Computed values

According to r²SCAN+rVV10, Ti3AlC2(0001)/MgSiN2(010) (remark: this method failed a lab check: work of separation) has a work of separation per unit area of 3.16 J m⁻².
According to r²SCAN+rVV10, KF(100)/SrO(100), coincidence cell 2 has a work of separation per unit area of 0.269 J m⁻², a shortest interatomic distance across the interface of 2.79 Å and a dipole potential step across the interface of -0.635 eV.
At the r²SCAN+rVV10 level, Ba2ZrS4(001)/Sr2SnS4(010) shows a work of separation per unit area of 0.466 J m⁻², a shortest interatomic distance across the interface of 2.75 Å and a dipole potential step across the interface of 0.0544 eV.
At the r²SCAN+rVV10 level, SrTe(100)/GaBO3(10-14) shows a work of separation per unit area of 0.637 J m⁻², a shortest interatomic distance across the interface of 2.55 Å and a dipole potential step across the interface of -0.889 eV.
According to r²SCAN+rVV10, NaBr(110)/La2O2Te(103) has a work of separation per unit area of 0.580 J m⁻², a shortest interatomic distance across the interface of 2.34 Å and a dipole potential step across the interface of -0.162 eV.
At the r²SCAN+rVV10 level, RbCl(100)/Li2CN2(101) shows a work of separation per unit area of 0.385 J m⁻², a shortest interatomic distance across the interface of 2.44 Å and a dipole potential step across the interface of -0.308 eV.
According to r²SCAN+rVV10, Ta2C(01-11)/SnO2(101) (remark: this method failed a lab check: work of separation) has a work of separation per unit area of 4.07 J m⁻².
According to r²SCAN+rVV10, P21/c GeS2(001) on P63mc ZnO(10-10) has a work of separation per unit area of 0.460 J m⁻², a shortest interatomic distance across the interface of 2.57 Å and a dipole potential step across the interface of -0.290 eV.